Computed values

crystal; space group; functional; result
CuBO2; I-42d; r2SCAN; "density-of-states mass of the electrons 0.54 mₑ; electron mass in the lightest direction 0.50 mₑ; electron mass in the heaviest direction 0.63 mₑ; electrons' distance to the next band at their edge 3.28 eV; density-of-states mass of the holes 22.29 mₑ; hole mass in the lightest direction 6.58 mₑ"
Ruddlesden-Popper Ba3Zr2S7; I4/mmm; r²SCAN+rVV10; "density-of-states mass of the electrons 0.74 mₑ; electron mass in the lightest direction 0.20 mₑ; electrons' distance to the next band at their edge 0.07 eV; density-of-states mass of the holes 1.88 mₑ; hole mass in the lightest direction 0.74 mₑ; hole mass in the heaviest direction 1.56 mₑ"
TlLuSe2; R-3m; r²SCAN+rVV10; "density-of-states mass of the electrons 2.27 mₑ; electron mass in the lightest direction 0.57 mₑ; electron mass in the heaviest direction 1.05 mₑ; electrons' distance to the next band at their edge 0.32 eV; density-of-states mass of the holes 0.31 mₑ; hole mass in the lightest direction 0.15 mₑ"
Ga2AsSeI; Pmn21; r2SCAN; "density-of-states mass of the electrons 0.18 mₑ; electron mass in the lightest direction 0.14 mₑ; electron mass in the heaviest direction 0.27 mₑ; electrons' distance to the next band at their edge 0.68 eV; density-of-states mass of the holes 1.82 mₑ; hole mass in the lightest direction 0.32 mₑ"
BaHBr; P4/nmm; r²SCAN+rVV10; "density-of-states mass of the electrons 0.53 mₑ; electron mass in the lightest direction 0.44 mₑ; electron mass in the heaviest direction 0.80 mₑ; electrons' distance to the next band at their edge 1.15 eV; density-of-states mass of the holes 1.40 mₑ; hole mass in the lightest direction 0.53 mₑ"
TlSbSe2; C2/c; r2SCAN; "density-of-states mass of the electrons 1.16 mₑ; electron mass in the lightest direction 0.24 mₑ; electron mass in the heaviest direction 1.86 mₑ; electrons' distance to the next band at their edge 1.49 eV; density-of-states mass of the holes 1.75 mₑ; hole mass in the lightest direction 0.26 mₑ"
KMo2SbO8; P-1; r2SCAN; "density-of-states mass of the electrons 9.95 mₑ; electron mass in the lightest direction 3.05 mₑ; electrons' distance to the next band at their edge 0.35 eV; density-of-states mass of the holes 3.20 mₑ; hole mass in the lightest direction 0.50 mₑ; hole mass in the heaviest direction 24.61 mₑ"
RhI2Cl; C2/m; r²SCAN+rVV10; "density-of-states mass of the electrons 1.75 mₑ; electron mass in the lightest direction 0.73 mₑ; electron mass in the heaviest direction 3.75 mₑ; electrons' distance to the next band at their edge 0.33 eV; density-of-states mass of the holes 3.11 mₑ; hole mass in the lightest direction 1.56 mₑ"